orthorhombic Fe2BiSbO8 (Immm), uniaxially strained by +2.4% along [100]
functional: r2SCAN
remark: without LO-TO splitting
top zone-centre optical mode: 701 cm⁻¹

hexagonal niobium copper gallium carbide (Nb4CuGaC2) (P-6m2)
functional: SevenNet-0 (machine-learned potential)
Hill-averaged shear modulus G_H: 51.97 GPa
Hill-averaged Young's modulus: 139.7 GPa
single-crystal elastic constant C11: 204.9 GPa
single-crystal elastic constant C12: 113.2 GPa
single-crystal elastic constant C13: 121.0 GPa
single-crystal elastic constant C33: 221.8 GPa